Computed values

At the r2SCAN+U level, monoclinic cobalt ultraphosphate (P2_1/c, no. 14) shows a calculated Eg (direct) of 3.89 eV.